compound	method	remark	thermodynamic energy threshold E_thr at 0 K [eV]
gas-phase dissociative electron attachment e⁻ + GaBr3(SMe2) → GaBr2(SMe2)⁻ + Br	B2GP-PLYP-D3(BJ)//ωB97X-D3(BJ)	not checked against measurements	1.24
dissociative attachment of a free electron to AlHCl2 (gas phase, products AlCl2⁻ and H)	PBE0-D3(BJ)//ωB97X-D3(BJ)	not checked against measurements	1.13